Within RPBE, the (110) face of Ni2Cu2Zn3Ge (nickel copper zinc germanide) [Pn-3m] (remark: relaxed again to a volume 9% larger than its try's) is found to have an Ead of H using RPBE of -0.26 eV.
Within RPBE, the (111) face of intermetallic LaPb7 [Fm-3m] (slab: large) is found to have an Ead of H using RPBE of 0.50 eV, a RPBE adsorption energy of CO of -0.47 eV and a difference in adsorption energy (H minus CO) calculated with the RPBE functional of 0.97 eV.
The (100) face of AgIrTe4 (silver iridium telluride) [P2/m] was studied in RPBE (remark: relaxed again to a volume 11% larger than its try's), where its Ead of H using RPBE equals 0.01 eV.
The (001) face of Ta4N5 (tantalum nitride) [I4/m] (slab: large) was studied in RPBE, where its Ead of H using RPBE equals -0.11 eV.
Y11HfGe6Se6 [C2] was studied in RPBE, where its Ead of H using RPBE equals 0.17 eV.
The (110) face of intermetallic LiCoAl2 [Fm-3m] was studied in RPBE, where its Ead of H using RPBE equals -0.35 eV.
The (010) face of ordered PdSb0.5AsP0.5 [Pca2_1] was studied in RPBE, where its Ead of H using RPBE equals -0.13 eV.
The (001) surface of V3Ni9Cu2Zn2 [P21/m] (slab: large) was studied in RPBE, where its Ead of H using RPBE equals -0.11 eV, its Ead of S using RPBE equals -0.69 eV and its RPBE adsorption energy difference E_ads(H) − E_ads(S) equals 0.58 eV.